Calculated properties

Zr3Hf2Sc3 (Immm, No. 71) by r2SCAN meta-GGA => V/N 23.3 Å³/atom
SnPdBaGe2 (I4mm, No. 107) by r2SCAN meta-GGA => V/N 23.7 Å³/atom
AgMg4Ba (Pmma, No. 51) by r2SCAN meta-GGA => V/N 27.8 Å³/atom
AuPtSb4 (P2_1/c, No. 14) by r2SCAN meta-GGA => V/N 24.2 Å³/atom